Calculated properties

| Crystal | Symmetry | Functional | Result |
|---|---|---|---|
| MgZn2Ti3O8 | C2/m | HSE06 hybrid DFT | calculated minimum vertical gap between the valence and conduction bands 1.76 eV |
| CaPbMo2O8 | P-3m1 | r2SCAN meta-GGA | calculated minimum vertical gap between the valence and conduction bands 3.87 eV; calculated band gap including spin-orbit coupling 3.48 eV |